Computed values

DFT (r2SCAN) run on SrAgNbO4 (space group Cc) finished: formation energy = -2.53 eV per atom